DFT results

We ran r2SCAN on HSE06 geometries on a titanium-on-hafnium substitution next to an yttrium-on-hafnium substitution in ordered Hf₀.₅Zr₀.₅O₂ [Pc, no. 7] (polar orthorhombic phase, Hf and Zr in alternate (001) planes, charge 0, spin 1/2, about C1 symmetry, nucleus: Y with 7 O at 2.14 to 2.55 Å, part of the defect, 4.67 Å from the atom with the most spin) (remark: a lower, rearranged state exists) and found that its local spin population from Voronoi analysis is 0.002 electrons.